crystal; space group; system; method; remark; result
MgSc₂Se₄; R3̄m, no. 166; -; r²SCAN+D3(BJ); -; "volumetric mass density 3.746 g/cm³; average nearest-neighbor distance 2.539 angstrom; lattice parameter a 4.128 angstrom; c-axis lattice parameter 38.75 angstrom; ⟨d⟩ from the Sc site to its 4 NNs 2.558 angstrom"
CaY₃; P6̄m2, no. 187; -; PBEsol; doubtful; electrical resistivity at 300 K 150 μΩ-cm
VMo₃N₄; P6̄m2, no. 187; -; PBEsol+DMFT; -; calculated Eg 0.0 eV
wurtzite GaN; -; sheared by +4.5% between the [11̄00] and [112̄0] axes; HSE06; -; "average nearest-neighbor distance 1.938 angstrom; shortest bond length from N to its first coordination sphere 1.938 angstrom; longest N bond length in the first coordination shell 1.955 angstrom"
MgTiO₃; Cmcm, no. 63; -; TM; -; conduction-band effective mass 1.15 m_e
BaLaH5; C2/c; -; HSE06; -; calculated Eg 2.6 eV
Cs₂BaCd₂O₄; C2/m, no. 12; -; r2SCAN; -; ΔEf -1.6 eV per atom
NbRhGe; F4̄3m, no. 216; -; PBEsol on HSE06 bands+SOC; -; "300 K electron mobility averaged over x, y and z 920.8 cm²/(V s); hole mobility at room temperature averaged over x, y and z 261.0 cm²/(V s)"